{"compound": "iodosyl trifluoride", "space_group": "No. 19", "method": "r2SCAN and r2SCAN+rVV10", "frequency of the highest polar LO mode [cm-1]": 848}